Simulation summary

| compound | system | method | remark | result |
|---|---|---|---|---|
| Si(111) with one H on each top Si atom | etch step (*Si)Ge(OH)3 → *Si(OH) + Ge(OH)2(g) (Ge(OH)2 leaving), lateral cell area of 1.15 nm² | transition-state theory on HSE06-D3(BJ)//r2SCAN+rVV10 | r2SCAN+rVV10 missed its lab check on barriers | log10(k [s⁻¹]) of the activated step at 25 °C -7.2; log10(k [s⁻¹]) of the activated step at 250 °C 1.2; log10(k [s⁻¹]) of the activated step at 600 °C 5.7 |
| Si(001)-(2×1) with all other surface sites capped by H | reaction Si2H6(g) → Si2H5* + H* (dissociative adsorption) at the two atoms of one dimer (bare Ge and bare Ge), 2.36 nm² slab cell | transition-state theory on ωB97M-V//r2SCAN+rVV10 | r2SCAN+rVV10 missed its lab check on barriers | log10 of the surface reaction rate constant in s⁻¹, starting from the adsorbed state, at 800 °C 9.4; log10 of the surface reaction rate constant in s⁻¹, starting from the adsorbed state, at 1000 °C 9.8 |
| hydroxylated α-cristobalite SiO₂(101) with 4.9 single silanols per nm² | etch step (*O)3Si(OH) + HF(g) + HF(g) → (*O)2SiF(OH) + *OH + HF(g) (HF breaking the Si-O back bond, with a second HF as the proton's relay), lateral cell area of 1.63 nm² | transition-state theory on ωB97M-V//r2SCAN+rVV10 with a CCSD(T) cluster correction | r2SCAN+rVV10 missed its lab check on barriers | log10 of the surface reaction rate constant in s⁻¹ at 25 °C, from the adsorbed state -13.9; log10 of the surface reaction rate constant in s⁻¹ at 250 °C, from the adsorbed state -2.7; log10 of the surface reaction rate constant in s⁻¹ at 600 °C, from the adsorbed state 3.2 |